Ga5As3S3 in Cm by r²SCAN+rVV10 => shear elastic modulus 35 GPa, E 87 GPa
BaBe(PO4)F in Cc by DFT (r2SCAN) => shear elastic modulus 42 GPa, E 106 GPa
Mg3UN4 in I4/mmm by DFT (r2SCAN) => shear elastic modulus 106 GPa, E 261 GPa
MnFe4SiB2 in I4/mcm by DFT (r2SCAN) => shear elastic modulus 128 GPa, E 317 GPa